Simulation summary

| formula | system | theory | remark | result |
|---|---|---|---|---|
| O2 on fluorinated m-HfO2(-111), surface F density 18.3 × 10¹⁴ cm⁻² | not dissociated, surface concentration 0.76E14 cm-2 | r²SCAN+rVV10 | the surface is metastable, as it has a lower form | net Bader charge on the adsorbate 0.01 e; vacuum level shift on adsorption -0.10 eV; magnitude of the adsorbate's Hirshfeld spin moment 1.97 μB |
| MoO2(acac)2 adsorbed on Mo(110) precovered with 3.4 C2H5 per nm² | 1.75 nm² cell, acac: acetylacetonate | rev-vdW-DF2 | - | net Bader charge on the adsorbate -2.71 e; work function change on adsorption -0.22 eV; highest harmonic wavenumber of the adsorbate 3096 cm-1 |